First-principles data

Task: estimate the r²SCAN+rVV10 result for the (001) surface of CrIr4 (space group I4/m) (9.4 Å film) (remark: doubtful: it includes the strain energy of another functional's geometry).
Answer: surface energy per unit area 3.16 J/m^2